compound, system, method, remark, "energy to replace 3 O of the bare film with 2 N, using NH3 and producing H2O (negative if favored) [eV]"
a free-standing (011) film of 8 cation layers cut from polar orthorhombic (Pca21) HfO2, "polar axis c, with 1 × (3 O replaced by 2 N) on each face per 37 Å² cell", one-shot HSE06 on r2SCAN+rVV10 orbitals and geometries, "not checked against measurements; includes the effect of the field from its faces' net charge; rough, as the bare film leaves this phase", 4.803